BaNaP3O6N3H3 (C2/m) | r2SCAN | hole effective mass along b: 2.0 mₑ | effective hole mass along a direction 2° from the a axis: 2.4 mₑ